monoclinic ordered BeBr0.5Cl1.5 (#8) by r²SCAN with spin–orbit coupling -> hole-band spin splitting 3 meV, conduction band spin-splitting energy 0.00 meV
AEL-type AlPO4 by r²SCAN with spin–orbit coupling -> hole-band spin splitting 0.00 meV, conduction band spin-splitting energy 0.00 meV
monoclinic Ca2Pd(PO4)2 (#12) by r²SCAN with spin–orbit coupling -> hole-band spin splitting 0.00 meV, spin-splitting coefficient αVB 0.00 eV Å, conduction band spin-splitting energy 0.00 meV, CB spin-splitting coefficient α 0.00 eV Å
CsAuI2Br2 (P21/c) by r²SCAN with spin–orbit coupling -> hole-band spin splitting 0.00 meV, spin-splitting coefficient αVB 0.00 eV Å, conduction band spin-splitting energy 0.00 meV, CB spin-splitting coefficient α 0.00 eV Å
rhombohedral RbIrTe2 (rubidium iridium telluride) (#166) by r²SCAN with spin–orbit coupling -> hole-band spin splitting 0.00 meV, spin-splitting coefficient αVB 0.00 eV Å, conduction band spin-splitting energy 0.00 meV, CB spin-splitting coefficient α 0.00 eV Å
LiMg2OsH7 (P63/mmc) by r²SCAN with spin–orbit coupling -> hole-band spin splitting 0.00 meV, spin-splitting coefficient αVB 0.00 eV Å, conduction band spin-splitting energy 0.00 meV, CB spin-splitting coefficient α 0.00 eV Å
C15H10Cl2N4O2 (P-1) by r²SCAN with spin–orbit coupling -> hole-band spin splitting 0.00 meV, spin-splitting coefficient αVB 0.00 eV Å, conduction band spin-splitting energy 0.00 meV, CB spin-splitting coefficient α 0.00 eV Å
RbPdHCl6 (P-1) by r²SCAN with spin–orbit coupling -> hole-band spin splitting 0.00 meV, spin-splitting coefficient αVB 0.00 eV Å, conduction band spin-splitting energy 0.00 meV, CB spin-splitting coefficient α 0.00 eV Å
C7H7ClN2O3 (C2/c) by r²SCAN with spin–orbit coupling -> hole-band spin splitting 0.00 meV, spin-splitting coefficient αVB 0.00 eV Å, conduction band spin-splitting energy 0.00 meV, CB spin-splitting coefficient α 0.00 eV Å
Tl3Y2BiSe6 (C2/m) by r²SCAN with spin–orbit coupling -> hole-band spin splitting 0.00 meV, spin-splitting coefficient αVB 0.00 eV Å, conduction band spin-splitting energy 0.00 meV, CB spin-splitting coefficient α 0.00 eV Å
monoclinic Cs6H2BrF3 (#12) by r²SCAN with spin–orbit coupling -> hole-band spin splitting 0.00 meV, spin-splitting coefficient αVB 0.00 eV Å, conduction band spin-splitting energy 0.00 meV, CB spin-splitting coefficient α 0.00 eV Å
triclinic KPdHCl6 (#2) by r²SCAN with spin–orbit coupling -> hole-band spin splitting 0.00 meV, spin-splitting coefficient αVB 0.00 eV Å, conduction band spin-splitting energy 0.00 meV, CB spin-splitting coefficient α 0.00 eV Å
Co2Si-type Sr2Ge by r²SCAN with spin–orbit coupling -> hole-band spin splitting 0.00 meV, spin-splitting coefficient αVB 0.00 eV Å, conduction band spin-splitting energy 0.00 meV, CB spin-splitting coefficient α 0.00 eV Å
triclinic C12H28N12O2 (#2) by r²SCAN with spin–orbit coupling -> hole-band spin splitting 0.00 meV, spin-splitting coefficient αVB 0.00 eV Å, conduction band spin-splitting energy 0.00 meV, CB spin-splitting coefficient α 0.00 eV Å
triclinic Bi6MgO4(PO4)4 (#2) by r²SCAN with spin–orbit coupling -> hole-band spin splitting 0.00 meV, spin-splitting coefficient αVB 0.00 eV Å, conduction band spin-splitting energy 0.00 meV, CB spin-splitting coefficient α 0.00 eV Å
monoclinic C12H8F2N2 (#14) by r²SCAN with spin–orbit coupling -> hole-band spin splitting 0.00 meV, spin-splitting coefficient αVB 0.00 eV Å, conduction band spin-splitting energy 0.00 meV, CB spin-splitting coefficient α 0.00 eV Å
monoclinic SnI2O6F2 (#4) by r²SCAN with spin–orbit coupling -> hole-band spin splitting 0.00 meV, conduction band spin-splitting energy 7 meV, CB spin-splitting coefficient α 0.16 eV Å
orthorhombic CClF3 (#36) by r²SCAN with spin–orbit coupling -> hole-band spin splitting 10 meV, conduction band spin-splitting energy 0.00 meV
monoclinic Na3LiZnTeO6 (#5) by r²SCAN with spin–orbit coupling -> hole-band spin splitting 7 meV, conduction band spin-splitting energy 0.00 meV
HgIn2ZrBr6 (R3) by r²SCAN with spin–orbit coupling -> hole-band spin splitting 52 meV, conduction band spin-splitting energy 32 meV, CB spin-splitting coefficient α 0.18 eV Å
alpha-quartz-type BeF2 by r²SCAN with spin–orbit coupling -> hole-band spin splitting 0.00 meV, conduction band spin-splitting energy 0.00 meV
monoclinic Cs2BaThS4 (cesium barium thorium sulfide) (#10) by r²SCAN with spin–orbit coupling -> hole-band spin splitting 0.00 meV, spin-splitting coefficient αVB 0.00 eV Å, conduction band spin-splitting energy 0.00 meV, CB spin-splitting coefficient α 0.00 eV Å
trigonal Mg2CdP2 (magnesium cadmium phosphide) (#156) by r²SCAN with spin–orbit coupling -> hole-band spin splitting 12 meV, spin-splitting coefficient αVB 0.18 eV Å, conduction band spin-splitting energy 6 meV
orthorhombic Ba5P4 (barium phosphide) (#62) by r²SCAN with spin–orbit coupling -> hole-band spin splitting 0.00 meV, spin-splitting coefficient αVB 0.00 eV Å, conduction band spin-splitting energy 0.00 meV, CB spin-splitting coefficient α 0.00 eV Å
trigonal MgPdTeO6 (#163) by r²SCAN with spin–orbit coupling -> hole-band spin splitting 0.00 meV, spin-splitting coefficient αVB 0.00 eV Å, conduction band spin-splitting energy 0.00 meV, CB spin-splitting coefficient α 0.00 eV Å
Ca5O4(OH)2 (P-3m1) by r²SCAN with spin–orbit coupling -> hole-band spin splitting 0.00 meV, spin-splitting coefficient αVB 0.00 eV Å, conduction band spin-splitting energy 0.00 meV, CB spin-splitting coefficient α 0.00 eV Å
trigonal LaCuZnAs2 (lanthanum copper zinc arsenide) (#156) by r²SCAN with spin–orbit coupling -> hole-band spin splitting 0.00 meV, spin-splitting coefficient αVB 0.06 eV Å, conduction band spin-splitting energy 0.00 meV
orthorhombic BrF5 (#36) by r²SCAN with spin–orbit coupling -> hole-band spin splitting 5 meV, conduction band spin-splitting energy 56 meV, CB spin-splitting coefficient α 0.25 eV Å
tetragonal Ag3PO4 (#121) by r²SCAN with spin–orbit coupling -> hole-band spin splitting 38 meV, conduction band spin-splitting energy 0.00 meV
monoclinic HgI3 (mercury iodide) (#5) by r²SCAN with spin–orbit coupling -> hole-band spin splitting 7 meV, spin-splitting coefficient αVB 0.14 eV Å, conduction band spin-splitting energy 140 meV
trigonal NaAgZrCl6 (sodium silver zirconium chloride) (#163) by r²SCAN with spin–orbit coupling -> hole-band spin splitting 0.00 meV, spin-splitting coefficient αVB 0.00 eV Å, conduction band spin-splitting energy 0.00 meV, CB spin-splitting coefficient α 0.00 eV Å
KScGeCl6 (P-31c) by r²SCAN with spin–orbit coupling -> hole-band spin splitting 0.00 meV, spin-splitting coefficient αVB 0.00 eV Å, conduction band spin-splitting energy 0.00 meV, CB spin-splitting coefficient α 0.00 eV Å